With GGA-PBE, we obtain for BaSr₂V₂O₈ (barium strontium vanadium oxide) [R3̄m, rhombohedral] a net moment of 0.00 μB per atom.
Calculations on K₂Ge₂O₅ [R3, rhombohedral] with r²SCAN yield a net moment of 0.00 μB per atom.
Calculations on CaFeO₂Br [C2/m, monoclinic] with r2SCAN+rVV10 yield a net moment of 0.00 μB per atom.
With r2SCAN+rVV10, we obtain for KCuMnSe₂ (potassium copper manganese selenide) [I4̄m2, tetragonal] a net moment of 0.00 μB per atom.
Calculations on BaMn₃O₄ (barium manganese oxide) [Ama2, orthorhombic] with r2SCAN+U yield a net moment of 0.00 μB per atom.
Calculations on MgCr₃HfN₅ (magnesium chromium hafnium nitride) [Cm, monoclinic] with r²SCAN yield a net moment of 0.30 μB per atom.
With GGA-PBE, we obtain for ThNiGe [P63mc] a net moment of 0.00 μB per atom.
With r2SCAN+U, we obtain for Mg2MnO4 [Cmmm] a net moment of 0.00 μB per atom.
Calculations on PtSeS [Pca2₁, orthorhombic] with r2SCAN+rVV10 yield a net moment of 0.00 μB per atom.
Calculations on Li₂Mn(OH)₆ [P1, triclinic] with r2SCAN+rVV10 (remark: the magnetic order is undecided) yield a net moment of 0.20 μB per atom.
In experiments on VCoSb (F-43m), the saturation moment per atom is 0.06 μB (C1b, annealed at 850 C, weak itinerant ferromagnet, static magnetization). Calculations on half-Heusler VCoSb with r²SCAN yield a net moment of 0.33 μB per atom.
Calculations on Zn(OH)₂·2H₂O [C2, monoclinic] with r2SCAN+rVV10 yield a net moment of 0.00 μB per atom.
Calculations on LaYS3 [Fddd] with r²SCAN yield a net moment of 0.00 μB per atom.
Calculations on Na₂WCl₆ (sodium tungsten chloride) [P3̄1c, trigonal] with r2SCAN+rVV10 (remark: the magnetic order is undecided) yield a net moment of 0.22 μB per atom.
Calculations on GePH2 [I41] with r²SCAN yield a net moment of 0.00 μB per atom.
Calculations on KMoF₄ (potassium molybdenum fluoride) [C2/c, monoclinic] with HSE yield a net moment of 0.00 μB per atom.
Calculations on FeNiP (iron nickel phosphide) [P4/nmm, tetragonal] with r²SCAN yield a net moment of 0.00 μB per atom.
With r²SCAN, we obtain for Lu2O2Te [I4/mmm] a net moment of 0.00 μB per atom.
With r²SCAN, we obtain for Li2CrN2 [Ibam] a net moment of 0.00 μB per atom.
With GGA-PBE, we obtain for ScMn₂P₂ (scandium manganese phosphide) [I4/mmm, tetragonal] a net moment of 0.00 μB per atom.
Calculations on K4VI6 [Im-3m] with r2SCAN+rVV10 yield a net moment of 0.00 μB per atom.
Calculations on half-Heusler MnPdTe with GGA-PBE yield a net moment of 0.00 μB per atom.
Calculations on BaZnS2 [P3m1] with r2SCAN+rVV10 yield a net moment of 0.00 μB per atom.
Calculations on NaCl-type HgS with GGA-PBE yield a net moment of 0.00 μB per atom.